Simulation summary

compound & system & functional & remark & ¹¹⁵In quadrupolar coupling constant C_Q [MHz] \\
\hline
amorphous InGaZnO4 of low density (5.53 g/cm³) & In atom (bonded to 5 O; 3.90 Å from the defect) at interstitial H (charge -1; as H on metal; nearest metals Ga at 1.5 Å, Ga at 2.7 Å, Ga at 2.8 Å, Ga at 3.2 Å and Zn at 3.3 Å) & HSE06 on r2SCAN geometries & such values missed their lab check, which had only other elements; a learned potential made the glass; usually not the lowest form at this charge; includes a lasting rearrangement of the glass & 305 \\